Computed values

C13H10N4Te5 (space group #5), -1.5% biaxial strain parallel to (010); r2SCAN+D4+SOC (remark: doubtful); electron effective mass m* 2.45 m_e
tungsten bronze Nb5LaK2O15; AM05; electron effective mass m* 0.78 m_e
CdZnTe2 (space group Pna21), -2.4% uniaxial strain along [001]; DFT (r2SCAN); electron effective mass m* 0.10 m_e
MoW2Se4Te2 (space group #156), +1.5% biaxial strain parallel to (0001); DFT (LDA) (remark: doubtful); electron effective mass m* 0.44 m_e
ordered Mg0.5Cd0.25Zn0.25Te (space group #5); DFT-PBEsol; electron effective mass m* 0.12 m_e
AlMg2NaSeS3 (space group #8), +1% biaxial strain parallel to (010); DFT-PBEsol; electron effective mass m* 0.25 m_e
InSbF6 (space group #12), uniaxial strain ε = -1.5% along [100]; DFT (LDA); electron effective mass m* 0.51 m_e
HgMg5STe5 (space group #25); hybrid DFT (HSE06); electron effective mass m* 0.19 m_e